r2SCAN predicts that MnRh2Ga2Al2 (R-3m) has a mean atomic volume of 14.8 Å³ per atom.

r2SCAN gives a (0 1 0) slab of SrAlGeN3 (Cc) an ionisation potential from a semi-local functional of 4.61 eV and a CBM depth below vacuum (semi-local functional) of 1.12 eV.

r2SCAN+rVV10 gives ordered Mg0.25Zn0.75Se (P-43m) a mean atomic volume of 23.3 Å³ per atom.

r2SCAN predicts that the (001) surface of Ru3Pt (Pmma) (remark: on (001), next to Pt) has an activation barrier E_a for dissociative adsorption of H2O(g) calculated with the r2SCAN functional of 0.54 eV, a H2O dissociation barrier relative to the adsorbed molecule at the r2SCAN level of 0.84 eV, a DFT-r2SCAN transition-state energy for bond cleavage in H2O of 0.54 eV and a r2SCAN energy of H2O fragments coadsorbed on neighboring sites of 0.36 eV.